r²SCAN+rVV10 run on polar orthorhombic (Pca21) HfO2 with Al on 3.12% of the cation sites, Y on 3.12% of the cation sites and compensating vacancies on 1.56% of the O sites, stress-free, one quasi-random Hf30AlYO63 cell finished: mean qB(Al) = 2.58 e, mean qB(Hf) = 2.73 e, mean qB(Y) = 2.25 e, mean qB(O) = -1.38 e
r²SCAN run on an extra Co atom in amorphous Si4O5N2, charge 0, mean over cells' lowest sites (remark: this method missed its lab check; a learned potential made the glass; charge or spin leaves the guest in some cells) finished: minimum interatomic distance to Co = 1.85 Å
HISS run on diamond (carbon), O–vacancy pair (V(C)–O(C)), net spin 3 μB at charge -1 and 2 μB at charge -2 (remark: the spin is unsure; a lower electronic state was found; such values missed their lab check) finished: emission linewidth at 0 K for hole capture by the -2 charge state = 0.33 eV
r²SCAN+rVV10 run on Cu(111) clean surface, reaction F* + BF2* → BF3 (ligand's removal by a reducing agent's fragment; following BF3 → BF2* + F*; the grafted B is bonded to two Cu of the surface), 0.88 nm² cell finished: TS distance between the B and F atoms that become bonded = 2.02 Å, transition-state interatomic distance of the B–Cu bond broken in the reaction, smaller of two values = 2.08 Å, TS bond length of the longer of the two B–Cu bonds that are cleaved = 3.81 Å, TS bond length r(F–Cu), shortest of 3 bonds broken in the reaction = 2.16 Å, length of the longest of 3 scissile F–Cu bonds in the TS geometry = 2.18 Å, lower bound on the TS imaginary frequency = 287 1/cm
HSE run on Ga on Al's site near the interface of Al2O3 on cation-terminated In0.5Ga0.5As(001), 6.0 Å into the amorphous Al2O3 from interface 2, the lower cation-terminated (001) face of In0.5Ga0.5As against Al2O3, at a site bonded to 5 O, Fermi level at the VBM of In0.5Ga0.5As, against α-Ga and fcc Al (remark: one site in one model; a hybrid's energy for a metal is a doubtful reference; not checked against measurements) finished: formation energy (q = 0) = 2.93 eV
TASK run on an O vacancy with added 2 F near the interface of amorphous La2O3 on amorphous SiO2, 1.8 Å into the amorphous La2O3 from interface 1 (remark: one site in one model; shallow levels aren't counted; includes a wider rearrangement of the stack) finished: thermodynamically stable charge state with EF at the valence band maximum of amorphous La2O3 = 2 e, stable defect charge for the Fermi level at the bottom of the conduction band of amorphous La2O3 = 0.00 e
r²SCAN ΔSCF on HSE06 geometries run on commensurately grown Si0.5Ge0.5 on the (001) surface of silicon, Ge atom (bonded to 2 Si at 2.38 to 2.40 Å and 2 Ge at 2.42 to 2.45 Å; 3.8 Å from the defect's centre; 2.1 Å into the Si0.5Ge0.5 from the interface) at a Ge vacancy (charge -1; spin moment 1 μB; 4.9 Å into the Si0.5Ge0.5 from the interface) in a stack (remark: atoms' shifts narrowly missed their lab check; one small model of the interface; the mean of any spin-split line) finished: ΔEB(Ge 2p) with respect to the mean EB inside the Si0.5Ge0.5 without the defect = -0.29 eV
HSE run on zinc oxide (ZnO), Bi dopant on a Zn site, charge +2, spin 1/2, about C3v symmetry, nucleus: O with 3 Zn at 2.05 to 2.08 Å and 1 Bi at 2.10 Å, with the most spin, mean of 3 alike finished: PAW-sphere p spin population of the atom = 0.172 electrons
r²SCAN+rVV10 run on one Fe atom on free-standing monolayer 1T-HfS2 with two S vacancies, one in each face and as close as they can be (remark: not checked against measurements) finished: barrier to cross the sheet from its landing position = 1.59 eV
optB86b-vdW on r²SCAN geometries run on zirconium diboride (ZrB2) in P6/mmm, Pt impurity, rich limits set by the pure elements or spontaneous vacancies, ignoring other compounds (remark: the same calculation in r2SCAN missed its lab check; may not be converged with the cell's size; this route is in doubt) finished: equilibrium activation energy Q for diffusion via Zr vacancies in the Zr-rich limit, measured from its lowest-energy site = 12.78 eV, equilibrium Ea for Zr-vacancy-assisted diffusion from the ground-state site, B-rich = 6.23 eV
DD-PBE0 on HSE06 geometries run on silicon (Si), Cr–Au defect pair (Cr(i)–Au(Si)), charge +1, spin 1, about C3v symmetry, nucleus: Cr with 9 Si at 2.49 to 2.77 Å and 1 Au at 2.59 Å, part of the defect and with the most spin (remark: transition-metal guests' couplings missed their lab check; may be spin-contaminated; the orbital term is left out, and may be large) finished: isotropic ⁵³Cr hyperfine coupling constant = 36.2 MHz, b(⁵³Cr) (hyperfine convention A∥ = a_iso + 2b) = 3.54 MHz
r²SCAN run on complex of added H and an N dangling bond (two Si nearest neighbors) in the vicinity of the Si3N4/Si(001) interface, 3.1 Å into the amorphous Si3N4 from interface 1 (remark: one site in one model; a lower structure may be missing; not checked against measurements) finished: binding energy Eb with respect to a free H atom (EF at the Si VBM, Eb > 0 if bound) = 4.09 eV, binding energy relative to an isolated H atom with the Fermi level at Si midgap (positive = bound) = 3.71 eV, H binding energy with respect to the isolated atom, Fermi energy at the conduction-band edge of Si (positive if binding is favourable) = 3.33 eV
HSE run on O interstitial at the a-SiO2/a-InGaZnO4 interface, structural model 2, 4.0 Å into the amorphous InGaZnO4 from interface 2, bonded to 2 In + 1 Zn at charge +1, bonded to 2 In + 1 Zn at charge -2 (remark: one site in one model; a metastable level; the defect moves or rebonds away from this site; not converged with the cell's size; its depth differs with its charge; this method missed its lab check) finished: (-1/-2) charge transition level above the VBM of amorphous InGaZnO4 = 1.47 eV, thermodynamic transition level (-1/-2), energy below the conduction band minimum of amorphous InGaZnO4 = 1.15 eV, (-1/-2) charge transition level above the VBM of amorphous SiO2 = 2.20 eV, thermodynamic transition level (-1/-2), energy below the conduction band minimum of amorphous SiO2 = 5.27 eV
r²SCAN+rVV10 run on BCl3 on the fluorinated α-Al2O3 (0001) face with 5.1 on-top F and 5.1 bridging F per square nanometre, coverage 0.73 per nm², reacted: split into BCl2 (on F) and Cl (on Al), 1 B-Cl bond opened (remark: not checked against measurements; other products may be lower) finished: reactive adsorption energy E_ads vs. gas-phase adsorbate (more negative = stronger binding) = -0.96 eV
GGA-PBEsol run on a single S adatom on bare GaN(10-10) (remark: the same calculation in r2SCAN+rVV10 missed its lab check on barriers; assumes that the spin changes freely along the path) finished: lowest-barrier direction's hop activation energy = 1.717 eV
r²SCAN+rVV10 run on a shorted capacitor of polar (Pca21) Hf0.5Zr0.5O2 (111) between Pt(111) electrodes, 6 cation planes thick, ordered alloy, fcc Pt strained to fit the film, abrupt single-domain model, polarization counted from cubic fluorite, with W in place of all the outermost cations and 1 O added for each outermost cation at its top interface, polarized toward the top interface, at the interface that the polarization points away from (remark: not checked against measurements; an electrode reconstructed; the film became distorted at an interface) finished: interfacial separation (outermost film cations to first electrode plane) = 3.00 Å, vertical buckling in the electrode's terminating layer at the interface = 0.17 Å, Bader charge per unit area of the electrode half nearer the interface = 0.10 e/nm², mean Bader charge on the outermost oxygen atoms of the film = -1.21 e, z(outermost O) − z(outermost cations) in the film (z pointing outward) = 1.07 Å
rev-vdW-DF2 run on clean TiO2 anatase (101), ordered monolayer of the sulfonic acid C10H5F17O3S (R-SO3H → RSO3* + H*, R = 1H,1H,2H,2H-perfluorodecyl, H* on a surface anion), 3.45 molecules per nm², 2 per cell finished: count of tail torsion angles in the gauche state = 0 per cell, average number of molecule–surface bonds = 1.5 per molecule, average O–Ti bond length (molecule–surface) = 2.07 Å
HISS run on S on Si's site near the interface of pseudomorphic Si0.75Ge0.25 on Si(001), 2.1 Å into the Si0.75Ge0.25 from interface 1, at a site bonded to 4 Si (remark: one site in one model; the same calculation in HSE06 missed its lab check) finished: thermodynamic charge-state transition energy (+2/+1) from the valence band top of Si0.75Ge0.25 = 0.38 eV, thermodynamic charge-state transition energy (+1/0) from the valence band top of Si0.75Ge0.25 = 1.06 eV
harmonic transition-state theory on RPBE//rev-vdW-DF2 run on reaction Zn(C2H5)2* → Zn(C2H5)* + C2H5* on Ir(111) precovered with 2.5 Me-amd per nm², 1.61 nm² cell, Me-amd: N,N'-dimethylacetamidinate (remark: the saddle is mainly another motion than the bond's breaking; may be too fast, as any rise to the separated fragments isn't counted) finished: log10 of the reactive uptake coefficient at 300 °C, excluding site blocking by the layer = -14.3
rev-vdW-DF2//r²SCAN+rVV10 run on O-adsorbed GaAs(110) (θ = 4.4 O/nm², initially adsorbate-free surface), reaction 1/2 O2(g) → O(surface), 1.35 nm² cell (remark: r2SCAN+rVV10 missed its lab check on metals; a rebuilt layer, which a real surface needn't reach) finished: average reaction energy from zero to this coverage = -2.50 eV, incremental reaction energy, averaged from 2.2 per nm² up to this coverage = -2.49 eV
HSE06 on r²SCAN geometries run on amorphous In-Ga oxide (In:Ga = 3:1), H atom (neighbours Ga at 1.54 Å (which has 3 O); nearest O at 2.26 and 2.53 Å) at an O vacancy with one H 3.9 Å away (charge 0; as H on metal; the missing O was bonded to 1 In and 2 Ga; the metals nearest to the vacant site are Ga at 1.4 Å, In at 2.2 Å, In at 2.5 Å, In at 2.6 Å and In at 3.6 Å) (remark: not checked against measurements; a learned potential made the glass; this form is never the stable one in HSE06) finished: ¹H isotropic hyperfine coupling constant = 14.5 MHz, smallest-magnitude principal value of the ¹H hyperfine tensor = 13.0 MHz, intermediate-magnitude principal value of the ¹H hyperfine tensor = 13.9 MHz, ¹H hyperfine coupling tensor principal component (largest in magnitude) = 16.6 MHz
LAK on r²SCAN geometries run on a-InGaO (In:Ga = 1:5), O atom (bonded to 2 In and 2 Ga; 3.50 Å from the defect) at an O vacancy (charge +2; the missing O was bonded to 1 In and 2 Ga; nearest metals Ga at 1.9 Å, In at 2.2 Å, Ga at 2.3 Å, Ga at 3.2 Å and Ga at 3.3 Å) (remark: such values missed their lab check; a learned potential made the glass) finished: NQCC C_Q for ¹⁷O = 2.83 MHz
r²SCAN run on monoclinic hafnium oxide, H–Sn defect pair (H(i)–Sn(Hf)), net spin 1 μB at charge 0 and 0 μB at charge -1, in a metastable form at charge -1 (remark: one charge is never the lowest (negative U); such barriers missed their lab check, and real ones can be far lower) finished: classical electron capture barrier at charge 0 from the configuration coordinate diagram = 0.02 eV, Marcus barrier for conduction-band electron capture by the 0 charge state = 0.01 eV
optB86b-vdW on r²SCAN geometries run on ruthenium aluminide (RuAl) in Pm-3m, vacancy-mediated migration of Sc, on Al's site, paired with a vacancy of Al (remark: not checked against measurements; a structure wasn't relaxed in its final electronic state; an upper bound; activation energies built on it missed their lab check) finished: barrier to long-range 3D migration = 3.13 eV, maximum saddle-point energy of the dopant-moving jumps, with the lowest dopant–vacancy pair as zero = 2.87 eV
r²SCAN+rVV10 run on polar orthorhombic (Pca21) Hf0.75Zr0.25O2 with Gd on 6.25% of the cation sites and compensating vacancies on 1.56% of the O sites, stress-free, one quasi-random Hf23Zr7Gd2O63 cell, single domain, axis 1 the long one and 3 along the polarization as counted from fluorite (remark: not checked against measurements) finished: piezoelectric coefficient e33 = -1.46 C/m², piezoelectric coefficient e31 = -1.37 C/m², piezoelectric coefficient e32 = -1.53 C/m², piezoelectric coefficient e15 = -0.19 C/m², piezoelectric coefficient e24 = 0.63 C/m²
PBEsol ΔSCF on r²SCAN+rVV10 geometries run on OH-terminated m-ZrO2(-111) (4.5 bridging OH nm⁻²), surface Zr atom (bonded to H and 6 O; 1.2 Å below the adsorbate-free surface's top heavy atom) beside intact adsorbed Si2H6, coverage 0.75 per nm² (remark: its lab check passed, but had no case like this; its calibration, in a metal, may not carry over; a bond of the surface opens; less sure for a transition metal in a compound) finished: Zr 3d5/2 BE (vs. E_vac of the adsorbate-free surface, one-point calibration to experiment) = 185.80 eV
GGA-PBEsol run on clean Mo(110) surface, band of the skeletal bend at CH bonded to two C and O (mixed with the rock of CH3 bonded to C; one mode per cell) at the reacting site after the step AlMe2(OiPr) → AlMe(OiPr)* + Me*, 1.1 nm² cell (remark: not checked against measurements; the product may have lower forms) finished: IIR per cell (E ⊥ surface) = 1.3 km/mol
r²SCAN+rVV10//rev-vdW-DF2 run on reaction Pt(CH3C(O)CHC(CH2)O)(acac)* → Pt(acac)* + CH3C(O)CHC(CH2)O* on Si-terminated PtSi(011) (axes b < a < c), acac: acetylacetonate (remark: the same calculation in rev-vdW-DF2 missed its lab check) finished: energy barrier for the surface reaction from the adsorbed initial state = 0.45 eV
RPBE on rescaled r²SCAN geometries run on tantalum hemicarbide (Ta2C) in P-3m1, interstitial F diffusion (remark: not checked against measurements) finished: activation energy for migration in the (001) plane neglecting zero-point energy = 1.60 eV, activation energy for migration in the (001) plane including r2SCAN zero-point energy = 1.57 eV
rev-vdW-DF2 run on CH3N(CH3)CH2C(CH3)O* on Al-terminated Ni2Al3(10-11) finished: shortest C–Al bond length between adsorbate and surface = 2.07 Å, shortest O–Al bond length between adsorbate and surface = 1.79 Å, shortest N–Al bond length between adsorbate and surface = 2.15 Å, C-C bond length of the adsorbed species = 1.53 Å, intra-adsorbate C–O bond length = 1.44 Å, maximum C-N bond length within the adsorbate = 1.51 Å
rev-vdW-DF2//r²SCAN+rVV10 run on GaF3(01-12) at its fivefold site, reaction GaH* + 2 F* → Ga vacancy + GaHF2(g) at a top Ga atom (originally bonded to 5 F), 2.01 nm² cell (remark: not checked against measurements; a state may be metastable) finished: E_des of the etch product = 2.89 eV
transition-state theory on HSE06-D3(BJ)//r²SCAN+rVV10 with a CCSD(T) cluster correction run on 2×1-reconstructed Si0.5Ge0.5(100) surface, one Cl per dimer atom, etch step (*Si)GeCl3 + Cl(g) → *Si• + GeCl4(g) (Cl• breaking the last Ge-Si back bond, from the Ge side; once the site has reacted with 2 Cl2), at a site where one Ge atom starts bonded to Cl at 2.17, Cl at 2.17, Cl at 2.17, Si at 2.52 Å, 1.22 nm² cell (remark: this method missed its lab check on barriers; includes the strain of a crowded layer; one random arrangement of the alloy; semilocal DFT tends to lower or remove radicals' barriers; without the halogen atom's spin-orbit coupling) finished: log10 of the pseudo-first-order rate constant in s⁻¹ per free site, from the gas at 1 Torr and 25 °C = -4.2, log10 of the pseudo-first-order rate constant in s⁻¹ per free site, from the gas at 1 Torr and 250 °C = -0.6, log10 of the pseudo-first-order rate constant in s⁻¹ per free site, from the gas at 1 Torr and 600 °C = 1.3